| Formula | Symmetry | measured | Method | Result |
|---|---|---|---|---|
| D0a NbNi3 | - | - | r²SCAN | mass density 9.28 g/cc; decomposition energy ΔEd (compound minus competing phases) -79 meV/atom; cohesive energy per atom 5.38 eV atom⁻¹; Fermi-level density of states 0.63 per eV per atom |
| ThIrC | P42/mmc | - | r²SCAN | mass density 13.20 g/cc; decomposition energy ΔEd (compound minus competing phases) 96 meV/atom; cohesive energy per atom 7.52 eV atom⁻¹; Fermi-level density of states 0.35 per eV per atom |
| CsAu(OH)2 | C2 | - | r²SCAN | mass density 5.05 g/cc; decomposition energy ΔEd (compound minus competing phases) 38 meV/atom; cohesive energy per atom 3.44 eV atom⁻¹ |
| InTe (indium monotelluride) | C2/m | InTe (tetragonal, I4/mcm): density 6.29 g/cm³ | r2SCAN+rVV10 | mass density 5.72 g/cc; decomposition energy ΔEd (compound minus competing phases) 47 meV/atom; cohesive energy per atom 2.97 eV atom⁻¹ |
| Ag2SrSiS4 | I-42m | density 4.379 g/cm³ (tetragonal, X-ray density) | r²SCAN | mass density 4.34 g/cc; decomposition energy ΔEd (compound minus competing phases) -13 meV/atom; cohesive energy per atom 4.02 eV atom⁻¹ |
| AlSiTe3 | P-31m | - | optB86b-vdW | mass density 5.00 g/cc; decomposition energy ΔEd (compound minus competing phases) -37 meV/atom |
| Li5Zn2Si2 | P-3m1 | - | r2SCAN+rVV10 | mass density 3.00 g/cc; decomposition energy ΔEd (compound minus competing phases) 2 meV/atom; cohesive energy per atom 2.64 eV atom⁻¹; Fermi-level density of states 0.13 per eV per atom |
| TlCl (thallium(I) chloride) | Pm-3m | density 7.005 g/cm³ (single crystal), cohesive energy 121.7 kcal/mol | r2SCAN+rVV10 | mass density 7.29 g/cc; decomposition energy ΔEd (compound minus competing phases) -215 meV/atom; cohesive energy per atom 3.05 eV atom⁻¹ |
| K2NiF4-type cesium tetrachlorocadmate | I4/mmm | - | r2SCAN+rVV10 | mass density 3.74 g/cc; decomposition energy ΔEd (compound minus competing phases) -7 meV/atom; cohesive energy per atom 3.17 eV atom⁻¹ |
| PbMo2O6 | Fm-3m | - | GGA-PBEsol | mass density 7.05 g/cc; Fermi-level density of states 0.25 per eV per atom |
| LiMnAuTe2 | P3m1 | - | r2SCAN+rVV10 | mass density 7.11 g/cc; decomposition energy ΔEd (compound minus competing phases) 74 meV/atom; cohesive energy per atom 3.30 eV atom⁻¹ |
| FeSbTe | P21/c | density 7.97 g/cm³ (arsenopyrite type, 298 K, X-ray density) | r²SCAN | mass density 7.91 g/cc; decomposition energy ΔEd (compound minus competing phases) 82 meV/atom; cohesive energy per atom 3.17 eV atom⁻¹; Fermi-level density of states 0.13 per eV per atom |
| KGeI3 | Cc | - | r2SCAN+rVV10 | mass density 4.38 g/cc; decomposition energy ΔEd (compound minus competing phases) 10 meV/atom; cohesive energy per atom 2.72 eV atom⁻¹ |
| LiCd2Bi | P4/mmm | - | r²SCAN | mass density 7.97 g/cc; decomposition energy ΔEd (compound minus competing phases) 95 meV/atom; cohesive energy per atom 1.66 eV atom⁻¹; Fermi-level density of states 0.30 per eV per atom |
| ZnGa6Al | Pm | - | r2SCAN+rVV10 | mass density 5.68 g/cc; decomposition energy ΔEd (compound minus competing phases) 32 meV/atom; cohesive energy per atom 2.92 eV atom⁻¹; Fermi-level density of states 0.21 per eV per atom |
| CuI | P63/mmc | CuI (marshite, F-43m): density 5.63 g/cm³ | vdW-DF3-opt2 | mass density 5.57 g/cc; decomposition energy ΔEd (compound minus competing phases) 43 meV/atom |
| Li5MgSiP | P-6m2 | - | r²SCAN | mass density 1.48 g/cc; decomposition energy ΔEd (compound minus competing phases) 30 meV/atom; cohesive energy per atom 2.72 eV atom⁻¹ |
| ThNi2Zn3 | P6/mmm | - | r²SCAN | mass density 9.61 g/cc; decomposition energy ΔEd (compound minus competing phases) -44 meV/atom; cohesive energy per atom 3.67 eV atom⁻¹; Fermi-level density of states 0.73 per eV per atom |
| tetragonal germania | - | density 6.239 g/cm³ (tetragonal, 298 K), cohesive energy 4.928 eV per atom (rutile) | r²SCAN | mass density 6.22 g/cc; decomposition energy ΔEd (compound minus competing phases) -472 meV/atom; cohesive energy per atom 5.00 eV atom⁻¹ |
| tetragonal titanium hydride | - | density 3.9 g/cm³ (tetragonal) | r²SCAN | mass density 3.89 g/cc; decomposition energy ΔEd (compound minus competing phases) -67 meV/atom; Fermi-level density of states 0.27 per eV per atom |
| CsRb2Ag3Bi2 | R3m | - | r²SCAN | mass density 5.91 g/cc; decomposition energy ΔEd (compound minus competing phases) 27 meV/atom; cohesive energy per atom 2.24 eV atom⁻¹ |
| BaMgSn | P4/nmm | - | LDA | mass density 5.04 g/cc; Fermi-level density of states 0.12 per eV per atom |
| Zr2Se3 | R3m | - | r2SCAN+D4 | mass density 5.92 g/cc; decomposition energy ΔEd (compound minus competing phases) 114 meV/atom; Fermi-level density of states 0.33 per eV per atom |
| SrNiSb | P-6m2 | - | r2SCAN+rVV10 | mass density 5.95 g/cc; decomposition energy ΔEd (compound minus competing phases) 73 meV/atom; cohesive energy per atom 3.93 eV atom⁻¹; Fermi-level density of states 0.66 per eV per atom |